Simulation summary

| compound | symmetry | functional | theoretical density [g cm⁻³] | E_compound − E_competing phases [meV atom⁻¹] | cohesive energy of the solid [eV/atom] |
|---|---|---|---|---|---|
| ordered NaI₀.₂₅Br₀.₇₅ | Pm-3m, #221 | DFT-r2SCAN | 3.36 | 19 | 2.90 |